Crystal & Space group & System & Theory & Result \\
\hline
Tl$_4$AgBr$_3$I$_2$ & #12 & - & PBEsol & hole mass (harmonic mean over directions) 0.857 m_e; shear modulus (Hill average) 6.59 GPa; Young's modulus (Hill average) 17.41 GPa; Poisson's ratio (Hill average) 0.321; longitudinal speed of sound in a polycrystal 1.908 km/s \\
Ba2AuSb & Fm-3m & +4.5% biaxial strain in the (001) plane & PBEsol & theoretical smallest direct gap 0.831 eV \\
AlSiS$_3$ & #162 & - & SOGGA & hole mass (harmonic mean over directions) 1.292 m_e \\
SrPbCl$_2$I$_2$ & #2 & - & LDA & theoretical smallest direct gap 2.907 eV \\